DFT results

r²SCAN run on Ir8V3NbSc4Sb8 in C2 finished: mean atomic volume = 20 A^3/atom
Eliashberg theory (on r2SCAN's linear response, with PBEsol's spin-orbit correction) run on InSb2Te4 in R-3m, spin-orbit: if heavy finished: clean-limit coherence length (r2SCAN, with any SOC correction) = 29 nm, r2SCAN pairing gap variation over the Fermi surface, with spin-orbit correction if any = 15 %, electron–phonon coupling constant times mean square phonon energy (r2SCAN, including any spin–orbit correction) = 71 meV²
HSE run on SrZn2As2O8 in P21/c finished: computed minimum vertical gap between the valence and conduction bands = 5.08 eV
linear response in r2SCAN run on Zr3Nb2Ir3 in P63/mcm finished: electron-phonon interaction constant λ = 0.53
r2SCANh run on Ti2HgO5 in P-1 finished: ε_s = 11
r2SCAN+U run on Ta4Cu2O11 in C2/c, no spin finished: bulk modulus K = 205 GPa
r2SCAN+U run on Mo2TaB3O12 in I41/amd finished: ρ_calc = 6.22 g/cm3, energy relative to competing phases = 30 meV per atom
r2SCAN+rVV10 run on ScSiB in P-6m2 finished: mean atomic volume = 13 A^3/atom
AMSET without the carriers' screening of phonons (r2SCAN's bands fitted to HSE06's, with spin-orbit coupling) run on Cu2SiTe3 in Cmc21, temperature: 900, bands: hse06, carriers: holes, doping: 19 finished: μ_h (AMSET, 900 K) = 85 cm² V⁻¹ s⁻¹, second-best-axis μ_p at 900 K computed with AMSET = 94 cm² V⁻¹ s⁻¹, Fröhlich scattering fraction for holes in the impurity-free crystal at 900 K = 85 %, Fröhlich scattering rate for holes in the pristine material at 900 K = 28.7 per ps, μ_h (p = 10¹⁹ cm⁻³, 900 K, AMSET) = 61 cm² V⁻¹ s⁻¹, hole conductivity σ_p from AMSET (10¹⁹ holes/cm³, 900 K) = 99 S/cm
r2SCAN+U run on Ni3MgO7 in R-3, temperature: 300 finished: c-axis lattice thermal conductivity at 300 K from the Boltzmann transport equation with r2SCAN+U = 6.16 W/m-K
Boltzmann equation in r2SCAN+U run on Rh2CrFe2LiO8 in P43212, temperature: 300, grain: 50 (remark: without scattering by spins) finished: directionally averaged κ_L at 300 K (BTE, r2SCAN+U) = 22.49 W/m-K, lattice thermal conductivity along the least conductive direction at 300 K (BTE, r2SCAN+U) = 22.00 W/m-K, ratio of maximum to minimum directional lattice thermal conductivity at 300 K from the Boltzmann transport equation with r2SCAN+U = 1.07, average lattice thermal conductivity at 300 K for a grain size of 50 nm (r2SCAN+U) = 5.1 W/m-K
r²SCAN run on IrMgBa2O6 in Fm-3m, (3 1 1) facet finished: surface energy per unit area = 1.3 J/m^2